According to GGA-PBEsol, TiTaMoSi6 [P2] has a lattice parameter a of 4.686 Å, a lattice parameter b of 6.494 Å, a lattice constant c of 4.697 Å, a density of 6.602 g/cm³, a mean distance to the closest neighbouring atom of 2.530 Å and a mean bond length at the Ta site for 10-fold coordination of 2.664 Å.
At the GGA-PBE level, an In atom occupying a Sn lattice site (In_{Sn}) in hexagonal SnAgNa [P6₃/mmc] (1 of 12 replaced) shows a lattice parameter a of 4.996 Å, a lattice constant c of 6.390 Å, a mean dopant-site bond length (CN = 11) of 3.175 Å and a relative variation of the volume per atom of -0.157 %.
At the r²SCAN level, monoclinic TaPO₅ [C2/c] shows a lattice parameter a of 7.450 Å, a lattice parameter b of 7.378 Å, a lattice constant c of 7.422 Å, a density of 5.465 g/cm³, a mean distance to the closest neighbouring atom of 1.641 Å and a lattice angle β of the conventional cell of 119.6 degrees.
At the PBE+D3(BJ) level, a Cl atom occupying a Se lattice site (Cl_{Se}) (6-fold site) in triclinic Sb₄Se₃Te₃ [P1̄] (1 of 9 replaced) shows a lattice parameter a of 4.215 Å, a lattice parameter b of 7.048 Å, a lattice constant c of 10.05 Å, a mean dopant-site bond length (CN = 6) of 3.132 Å and a relative variation of the volume per atom of 1.118 %.
At the GGA-PBEsol level, tetragonal NiPtLaSi₂ [I4mm] shows a lattice parameter a of 4.170 Å, a lattice constant c of 9.796 Å, a density of 8.749 g/cm³, a mean distance to the closest neighbouring atom of 2.512 Å and a smallest interatomic separation of 2.326 Å.
At the r²SCAN level, a Ga atom occupying a Pb lattice site (Ga_{Pb}) (site 2 of 2) in monoclinic Pb₃SSe₂ [C2/m] (1 of 15 replaced) shows a lattice parameter a of 7.453 Å, a lattice parameter b of 12.87 Å, a lattice constant c of 4.281 Å, a mean dopant-site bond length (CN = 6) of 3.005 Å and a relative variation of the volume per atom of -1.950 %.
At the r²SCAN level, monoclinic Nb₂AlLaO₈ [Cm] shows a lattice parameter a of 12.75 Å, a lattice parameter b of 3.863 Å, a lattice constant c of 7.557 Å, a density of 4.587 g/cm³, a mean distance to the closest neighbouring atom of 1.910 Å and a lattice angle β of the conventional cell of 111.0 degrees.
According to GGA-PBE, LuScSbBi [R3m] has a lattice parameter a of 4.283 Å and a lattice constant c of 21.01 Å.
At the GGA-PBEsol level, an In atom occupying a Sn lattice site (In_{Sn}) (site 2 of 2) in rhombohedral Sn₂CdMgO₆ [R3] (x_In = 12.5%) shows a lattice parameter a of 5.407 Å, a lattice constant c of 14.40 Å, a mean dopant-site bond length (CN = 6) of 2.183 Å and a relative variation of the volume per atom of 0.179 %.
According to GGA-PBE, Al substituting for Ge in GeSc2Te4 [I-4m2] (1 in 5) has a lattice parameter a of 5.909 Å, a lattice constant c of 11.72 Å, a mean dopant-site bond length (CN = 6) of 2.896 Å and a relative variation of the volume per atom of -0.463 %.
According to GGA-PBEsol, a Ge atom occupying a Be lattice site (Ge_{Be}) in cubic NiBe₄Si [F4̄3m] (1 of 16 replaced) has a lattice parameter a of 6.063 Å, a mean dopant-site bond length (CN = 6) of 2.204 Å and a relative variation of the volume per atom of 6.695 %.
At the GGA-PBE level, monoclinic TiZrO₄ [P2/c] shows a lattice parameter a of 5.519 Å, a lattice parameter b of 5.535 Å, a lattice constant c of 5.829 Å, a density of 4.284 g/cm³, a mean distance to the closest neighbouring atom of 1.963 Å and a lattice angle β of the conventional cell of 117.8 degrees. Experiment gives TiZrO4 (orthorhombic, Pbcn) a density of 5.15 g/cm³ (theoretical density from unit cell).